At the DFT (r2SCAN) level, tetragonal LaIrPdSn2 (space group P4/nmm) shows a magnitude of the Ir quadrupole coupling constant of 102 MHz and a highest-frequency Ir NQR line of 51.1 MHz. At the DFT (r2SCAN) level, CaY2AgAu2Al3 (space group Amm2) shows a Vzz at the Au nucleus of 19.0 ×10²¹ V/m², a η of the EFG at Au of 0.37, a magnitude of the Au quadrupole coupling constant of 251 MHz and a highest-frequency Au NQR line of 128 MHz. According to DFT (r2SCAN), monoclinic gallium(III) sulfide has a polaron-renormalized hole effective mass of 2.6 m₀. According to HSE06+SOC, conduction electrons in orthorhombic BaIn2Se2S2 (space group Cccm) has a Seebeck coefficient at 300 K and a carrier concentration of 1e+21 cm⁻³ of -23 μV K⁻¹. At the r2SCAN+SOC level, hexagonal NiCu (space group P6_3/mmc) shows a magnetic anisotropy constant K of -0.024 MJ/m³ and a MAE of -0.0032 meV per magnetic atom. According to DFT (r2SCAN), rhombohedral copper aluminum diselenide (space group R3m) has a root-mean-square displacement of Cu along one axis at 298 K of 0.161 Å, a root-mean-square displacement of Al along one axis at 298 K of 0.105 Å and a root-mean-square displacement of Se along one axis at 298 K of 0.106 Å. According to r2SCAN+SOC, triclinic C20H14MnO10 (space group P-1) has a magnetic anisotropy constant K of 0.0018 MJ/m³ and a MAE of 0.0048 meV per magnetic atom. According to DFT (r2SCAN), Sr2NiPtAl4 (space group Amm2) has a Vzz at the Pt nucleus of 22.3 ×10²¹ V/m² and a η of the EFG at Pt of 0.04. At the DFT (r2SCAN) level, tetragonal Ba4MgIn3 (space group P4/mmm) shows a magnitude of the Mg quadrupole coupling constant of 0.253 MHz and a highest-frequency Mg NQR line of 0.076 MHz. At the r2SCAN+U+rVV10 level, triclinic Cs2RbCu2Br6 (space group P-1) shows a magnetization M of 0.00 μB/atom. According to DFT (r2SCAN), tetragonal AgCd2GaO4 (space group I-42m) has a root-mean-square displacement of Ag along one axis at 0 K of 0.059 Å, a root-mean-square displacement of Cd along one axis at 0 K of 0.044 Å, a root-mean-square displacement of Ga along one axis at 0 K of 0.041 Å and a root-mean-square displacement of O along one axis at 0 K of 0.060 Å. At the GW (G0W0 from r2SCAN) level, Rh2UO6 (space group P42/mnm) shows a theoretical minimum direct band gap of 1.47 eV, a spectral weight of the quasiparticle peak at the VBM of 0.70, a quasiparticle renormalization factor Z at the CBM of 0.63, a theoretical band gap including spin-orbit coupling of 1.25 eV and a theoretical SOC-corrected minimum direct gap of 1.32 eV. At the DFT (r2SCAN) level, a NbGe2/H-terminated diamond(001) Schottky contact shows an interfacial energy σ of 1.59 J/m². At the r2SCAN+SOC level, Ni3Pt2Cu3 (space group Pmmm) shows a magnetic anisotropy constant K of 0.83 MJ/m³, a MAE of 0.17 meV per magnetic atom, a magnetocrystalline anisotropy field μ₀H_A of 6.3 T, a magnetic hardness parameter √(K/(μ₀M_s²)) of 3.10 and an upper bound on (BH)_max of 22 kJ/m³. At the DFT (r2SCAN) level, orthorhombic K3AuSn4 (space group Pmmn) shows a Vzz at the Au nucleus of -40.3 ×10²¹ V/m², a η of the EFG at Au of 0.20, a magnitude of the Au quadrupole coupling constant of 533 MHz and a highest-frequency Au NQR line of 268 MHz. According to r2SCAN+SOC, orthorhombic Hf2Fe2Al (space group Cmmm) has a Hf orbital moment for magnetization along the c axis of -0.028 μ_B, an Al orbital moment for magnetization along the c axis of -0.004 μ_B, an orbital contribution to the Hf magnetic moment with spins oriented along the a axis of -0.023 μ_B and an orbital contribution to the Al magnetic moment with spins oriented along the a axis of -0.003 μ_B.